Calculations on Lu$_{2}$IrCrO$_{8}$ (Cmmm, orthorhombic) with HSE06 yield a magnetic moment per atom of 0.25 μ_B/atom.

Calculations on MnV2S6 (C2/m) with LDA yield a magnetic moment per atom of 0.09 μ_B/atom.

With AM05+SOC, we obtain for Cs2KNiF6 (Fm-3m) a magnetic moment per atom of 0.10 μ_B/atom.

Calculations on Fe$_{4}$Co$_{6}$Pd$_{5}$Pt (P$\bar{1}$, triclinic) with r2SCAN yield a magnetic moment per atom of 1.59 μ_B/atom.

Calculations on PuGe2 (C2/c) (+2.25% uniaxial strain along [001], other dimensions held) with r2SCAN yield a magnetic moment per atom of 0.00 μ_B/atom.

Calculations on FeCoPd$_{4}$Ni$_{10}$ (C2/m, monoclinic) ([010] axis strained uniaxially by -1%) with HSE03 yield a magnetic moment per atom of 0.93 μ_B/atom.

With LDA, we obtain for LaCo$_{2}$ (Fd$\bar{3}$m, cubic) (ferromagnetic) (remark: doubtful) a magnetic moment per atom of 0.00 μ_B/atom.

Calculations on ordered MnS$_{0.25}$Se$_{0.75}$ (Amm2, orthorhombic) with PBEsol (remark: not the ground state) yield a magnetic moment per atom of 2.41 μ_B/atom.

With PBEsol, we obtain for Cr$_{8}$Co (I4/mmm, tetragonal) ([100] axis strained uniaxially by -1.2%) a magnetic moment per atom of 0.25 μ_B/atom.

Calculations on CuFeBr$_{2}$I$_{2}$ (P1, triclinic) (+2% biaxial (001) strain at constant perpendicular cell length) with HSE03 yield a magnetic moment per atom of 0.00 μ_B/atom.

With PBEsol, we obtain for Co$_{3}$CuInBi (P3m1, trigonal) a magnetic moment per atom of 0.21 μ_B/atom.

Calculations on Mg$_{4}$NiSTe$_{4}$ (I$\bar{4}$, tetragonal) with mBEEF yield a magnetic moment per atom of 0.20 μ_B/atom.